[MGGAC] Zr4BN2 (Cmcm, #63), fluorine-for-nitrogen substitution, 1-in-12 replacement: electronic DOS in a window of about ±0.4 eV centered on the Fermi energy = 0.360 states/eV per atom
[PBEsol] Fe4PtPd (F-43m, #216), chromium-for-iron substitution, 1-in-16 replacement (remark: doubtful): electronic DOS in a window of about ±0.4 eV centered on the Fermi energy = 0.858 states/eV per atom, spin polarization near the Fermi level = -14.95 %, total magnetization of the cell = 35.38 Bohr magnetons, max. atomic spin moment ms = 2.412 Bohr magnetons
[GAM] ZrHfTa3Co (I4/mmm, #139): electronic DOS in a window of about ±0.4 eV centered on the Fermi energy = 1.144 states/eV per atom
[rMS-RPBEl] Mg15CdRh8 (Imm2): electronic DOS in a window of about ±0.4 eV centered on the Fermi energy = 0.408 states/eV per atom
[PBEsol] A15 triniobium aluminide (Pm-3n, #223), copper-for-niobium substitution, 1-in-24 replacement: electronic DOS in a window of about ±0.4 eV centered on the Fermi energy = 1.054 states/eV per atom
[PBEsol] HfIrRhSn (I-4m2), Fe substituting for Ir, 20% Fe (remark: doubtful: the average over energy may be far from the value at the Fermi level itself, and can even change the other way): electronic DOS in a window of about ±0.4 eV centered on the Fermi energy = 0.384 states/eV per atom
[HISS] TaW3Mo3N7 (Cm, #8), neutral tungsten vacancy defect (site 1 of 3), 42-site supercell: electronic DOS in a window of about ±0.4 eV centered on the Fermi energy = 0.298 states/eV per atom
[r2SCAN] PtNiAl3 (P3m1, #156), cobalt-for-platinum substitution (site 2 of 3), 1-in-12 replacement: electronic DOS in a window of about ±0.4 eV centered on the Fermi energy = 0.234 states/eV per atom
[r2SCAN] ZrPd5As (P4/mmm, #123), titanium-for-zirconium substitution, 1-in-4 replacement: electronic DOS in a window of about ±0.4 eV centered on the Fermi energy = 0.413 states/eV per atom
[HSE06] ScPdSi (Pnma), Sn substituting for Si, 1 in 8: electronic DOS in a window of about ±0.4 eV centered on the Fermi energy = 0.340 states/eV per atom
[PBEsol] TbRu3B2 (P6/mmm), O substituting for B, 16.7% O: electronic DOS in a window of about ±0.4 eV centered on the Fermi energy = 1.383 states/eV per atom, spin polarization near the Fermi level = -55.99 %, total magnetization of the cell = 18.35 Bohr magnetons, max. atomic spin moment ms = 5.936 Bohr magnetons
[r2SCAN] Fe2B3 (P63/mmc), Ni substituting for Fe, 25% Ni: electronic DOS in a window of about ±0.4 eV centered on the Fermi energy = 0.358 states/eV per atom
[LDA] NbMo3S4Se4 (P-6m2): electronic DOS in a window of about ±0.4 eV centered on the Fermi energy = 0.232 states/eV per atom
[N12] Pd4Ag5 (I4/mmm, #139) (remark: doubtful): electronic DOS in a window of about ±0.4 eV centered on the Fermi energy = 0.568 states/eV per atom
[r²SCAN+rVV10] RhPdNiAl (F-43m): electronic DOS in a window of about ±0.4 eV centered on the Fermi energy = 0.816 states/eV per atom, spin polarization near the Fermi level = -69.12 %, max. atomic spin moment ms = 0.852 Bohr magnetons
[HISS] LaCuAuGe2 (I-4m2, #119), neutral copper vacancy defect, 25-site supercell: electronic DOS in a window of about ±0.4 eV centered on the Fermi energy = 0.254 states/eV per atom
[vdW-DF2] Ba4Mg2RhCu (P-6m2, #187), neutral magnesium-on-copper antisite, 32-site supercell: electronic DOS in a window of about ±0.4 eV centered on the Fermi energy = 1.005 states/eV per atom
[PBEsol+D3(BJ)+U] Ba2LaCu3O7 (P4mm), Br substituting for O (site 3 of 4), 1 in 28: electronic DOS in a window of about ±0.4 eV centered on the Fermi energy = 0.381 states/eV per atom
[PBEsol] Cr2Mn3Al (P4/mmm), Mo substituting for Cr, 1 in 8: electronic DOS in a window of about ±0.4 eV centered on the Fermi energy = 0.868 states/eV per atom
[r2SCAN] AgAuSn (F-43m, #216), neutral tin self-interstitial, 24-site supercell: electronic DOS in a window of about ±0.4 eV centered on the Fermi energy = 0.328 states/eV per atom
[r2SCAN] Nb10Ge7 (P-31m, #162), neutral interstitial hydrogen, 34-site supercell: electronic DOS in a window of about ±0.4 eV centered on the Fermi energy = 0.478 states/eV per atom
[r²SCAN+SOC] ZrTi2Al5 (I4/mmm, #139): electronic DOS in a window of about ±0.4 eV centered on the Fermi energy = 0.480 states/eV per atom
[HSE06] Pt2Sn3 (P63/mmc), Sc substituting for Sn (10-fold site), 4.17% Sc: electronic DOS in a window of about ±0.4 eV centered on the Fermi energy = 0.264 states/eV per atom
[r2SCAN] Mg3Pd4Al (I4/mmm, #139), neutral magnesium vacancy defect (14-fold site), 32-site supercell: electronic DOS in a window of about ±0.4 eV centered on the Fermi energy = 0.357 states/eV per atom